Relaxed structures from a DFT study of the aqueous cleavage of the B-N bond of B(NH2)2-NHB(NH2)2 (a cluster model of boron nitride) by HF with H3O⁺; 3 further explicit waters, its parts already together

They can include metastable forms and fragments. Learned potentials proposed many of the starting structures.

The reactants' complex (2 B, 1 F, 19 H, 5 N and 4 O atoms, charge +1, singlet), relaxed in B3LYP-D4 in a continuum of water:
31
pbc="F F F"
N 3.208 1.23 -0.757
B 2.038 0.514 -0.492
N 0.715 1.259 -0.655
N 2.039 -0.858 -0.086
B 1.069 -1.848 0.27
N 1.412 -3.144 0.663
N -0.417 -1.503 0.228
F -0.791 0.817 1.511
O -3.503 0.8 -1.811
O -1.065 -0.267 -2.241
O -3.304 1.153 0.88
O 1.158 0.512 3.278
H 3.212 2.204 -1.045
H 4.134 0.821 -0.677
H 0.85 2.24 -0.917
H 0.118 0.817 -1.391
H 2.99 -1.228 -0.024
H 2.374 -3.464 0.726
H 0.727 -3.85 0.914
H -0.643 -0.674 0.84
H -0.721 -1.229 -0.735
H -1.01 -2.285 0.525
H -3.457 0.987 -0.837
H 0.135 1.235 0.228
H -3.627 1.666 -2.23
H -0.966 -0.613 -3.14
H -1.979 0.123 -2.181
H -2.351 1.071 1.154
H -3.593 2.018 1.209
H 0.398 0.652 2.661
H 0.849 0.844 4.133

The products' complex (2 B, 1 F, 19 H, 5 N and 4 O atoms, charge +1, singlet), relaxed in B3LYP-D4 in a continuum of water:
31
pbc="F F F"
N 0.019 2.825 -0.282
B -0.816 2.061 -1.184
N -2.205 1.868 -0.889
N -0.213 1.326 -2.272
B -0.711 -1.721 -0.193
N -0.032 -2.792 0.755
N -1.413 -0.645 0.733
F -1.753 -2.376 -0.904
O 2.067 -1.291 2.061
O 2.983 -1.467 -0.569
O 0.301 -1.17 -1.018
O 0.598 1.091 1.913
H 0.926 3.14 -0.621
H -0.427 3.55 0.278
H -2.836 1.493 -1.593
H -2.683 2.463 -0.219
H 0.418 1.612 2.71
H -0.701 -3.259 1.376
H 0.71 -2.35 1.342
H -0.733 -0.139 1.334
H -1.872 0.093 0.163
H 0.42 -3.524 0.194
H 1.61 -0.422 2.044
H 2.559 -1.317 1.21
H -2.133 -1.054 1.338
H 2.034 -1.327 -0.811
H 3.452 -0.696 -0.922
H 0.079 -0.319 -1.475
H 0.703 1.612 -2.609
H -0.807 1.022 -3.04
H 0.454 1.712 1.149

An intermediate (2 B, 1 F, 19 H, 5 N and 4 O atoms, charge +1, singlet), relaxed in B3LYP-D4 in a continuum of water:
31
pbc="F F F"
N -0.5 -2.642 -0.641
B -0.192 -1.796 0.489
N 0.916 -2.162 1.353
N -0.876 -0.551 0.654
B -0.451 0.646 1.419
N 0.704 1.471 0.679
N -1.67 1.649 1.577
F 0.054 0.356 2.714
O 1.239 -0.934 -2.287
O -2.484 2.116 -1.125
O 2.784 -0.518 0.038
O -0.024 1.482 -2.169
H -1.38 -2.517 -1.135
H -0.208 -3.617 -0.641
H 1.213 -3.135 1.367
H 0.945 -1.756 2.284
H 3.714 -0.679 0.258
H 1.553 0.885 0.59
H 0.437 1.713 -0.291
H -2.421 1.21 2.12
H -1.417 2.519 2.06
H -1.58 -0.368 -0.058
H 0.641 -1.587 -1.851
H 0.408 0.593 -2.278
H 1.925 -0.775 -1.602
H -1.653 1.827 -1.572
H -3.162 1.492 -1.426
H 2.257 -1.189 0.553
H 0.974 2.332 1.166
H 0.32 2.035 -2.886
H -2.065 1.899 0.643

An intermediate (2 B, 1 F, 19 H, 5 N and 4 O atoms, charge +1, singlet), relaxed in B3LYP-D4 in a continuum of water:
31
pbc="F F F"
N 2.484 0.082 1.253
B 1.055 0.412 1.747
N 0.816 0.254 3.123
N 0.132 0.812 0.769
B -1.364 0.944 0.904
N -2.028 -0.524 1.06
N -1.987 1.599 -0.31
F -1.705 1.593 2.158
O 1.415 0.408 -2.602
O 1.946 -1.64 -0.914
O -0.866 -2.165 -1.096
O -1.294 0.189 -2.493
H 2.939 0.911 0.849
H 3.105 -0.274 1.987
H 1.522 -0.05 3.784
H -0.08 0.479 3.542
H 0.473 0.839 -0.188
H -1.772 -0.947 1.958
H -3.052 -0.507 1.021
H -3 1.701 -0.226
H -1.612 2.539 -0.453
H 1.84 -0.938 -1.61
H 1.734 0.369 -3.516
H 0.426 0.369 -2.664
H -1.064 -1.421 -1.71
H 2.432 -0.631 0.486
H 2.584 -2.276 -1.272
H 0.104 -2.107 -0.969
H -1.687 -1.165 0.318
H -1.881 0.391 -3.237
H -1.614 0.755 -1.7

An intermediate (2 B, 1 F, 19 H, 5 N and 4 O atoms, charge +1, singlet), relaxed in B3LYP-D4 in a continuum of water:
31
pbc="F F F"
N 1.955 0.346 3.088
B 1.666 -0.047 1.771
N 2.472 -0.879 0.973
N 0.35 0.444 1.15
B -0.858 -0.558 1.248
N -0.563 -1.845 0.435
N -2.153 0.119 0.675
F -1.085 -0.867 2.597
O 1.032 1.053 -1.556
O -2.221 0.262 -2.111
O -0.039 -1.206 -2.034
O -0.886 2.747 -2.463
H 1.328 0.91 3.651
H 2.804 0.066 3.569
H 3.359 -1.25 1.301
H 2.292 -1.058 -0.009
H 0.068 1.316 1.612
H 0.223 -2.366 0.838
H -1.369 -2.481 0.455
H -2.978 -0.444 0.914
H -2.309 1.047 1.088
H 0.542 0.708 0.153
H 1.988 1.084 -1.703
H -0.086 2.225 -2.199
H 0.714 0.119 -1.844
H -1.88 1.156 -2.327
H -1.42 -0.34 -2.208
H 0.259 -1.864 -2.677
H -0.32 -1.646 -0.632
H -0.721 3.018 -3.378
H -2.163 0.232 -0.377

An intermediate (2 B, 1 F, 19 H, 5 N and 4 O atoms, charge +1, singlet), relaxed in B3LYP-D4 in a continuum of water:
31
pbc="F F F"
N 1.614 -2.074 0.853
B 0.258 -2.217 1.201
N -0.251 -3.194 2.075
N -0.732 -1.228 0.58
B -0.881 0.164 1.336
N 0.421 0.906 1.377
N -1.968 1.019 0.565
F -1.448 -0.127 2.614
O 1.812 1.12 -0.944
O -1.522 1.451 -2.22
O 0.225 -0.716 -2.138
O 0.574 3.295 -2.057
H 1.952 -1.373 0.203
H 2.339 -2.679 1.223
H 0.339 -3.88 2.534
H -1.233 -3.264 2.321
H -0.452 -1.061 -0.407
H 1.1 0.445 1.985
H 1.31 1.048 -0.061
H -2.891 0.571 0.605
H -2.076 1.939 1.008
H -1.66 -1.665 0.535
H 2.754 1.063 -0.727
H 1.149 2.58 -1.688
H 0.966 -0.143 -1.82
H -0.851 2.171 -2.242
H -0.996 0.637 -2.376
H 0.617 -1.372 -2.733
H 0.305 1.852 1.747
H 0.981 3.54 -2.901
H -1.755 1.19 -0.446
